compound	space group	system	method	remark	principal ²⁷Al hyperfine coupling of smallest magnitude [MHz]	²⁷Al principal hyperfine constant A_ii (middle in magnitude) [MHz]	largest-magnitude principal value of the ²⁷Al hyperfine tensor [MHz]
sapphire (Al2O3)	-	vanadium substitutional on Al, charge -1, spin 3/2, about C3 symmetry, nucleus: Al with 6 O at 1.84 to 2.01 Å, 2.78 Å from the atom with the most spin, mean of 3 alike	HSE06 hybrid DFT	the isotropic part lacks core polarization	0.29	0.35	2.83
wurtzite AlN	P63mc	Mg on Al's site next to Y on Al's site, charge +1, spin 1, about C1 symmetry, nucleus: Al with 4 N at 1.86 to 1.90 Å, 3.66 Å from the atom with the most spin	HSE06 hybrid DFT	the isotropic part lacks core polarization	-12.7	-13.7	-14.1